DFT results

With PBEsol on HSE06 geometries, we obtain for the sulfur-lutetium pair (S_O–Lu_Hf) in monoclinic HfO₂ (charge 0, spin 1/2, on the O site with 3 Hf at a mean 2.08 Å, about C1 symmetry, nucleus: S with 2 O at 2.35 to 2.57 Å, 3 Hf at 2.44 to 2.76 Å and 1 Lu at 2.89 Å, part of the defect and with the most spin) (remark: this charge is never the stable one; the isotropic part lacks core polarization) an isotropic ³³S hyperfine constant of 27.3 MHz and a uniaxial hyperfine constant (A∥ − a)/2 of sulfur-33 of 53.7 MHz.